First-principles data

Calculations on C-site P in 4H-silicon carbide (4H phase, +1 charge state, C_3v configuration) with HSE06 at r²SCAN's lattice yield an average P–Si bond length over 4 bonds to the defect P of 2.146 Å.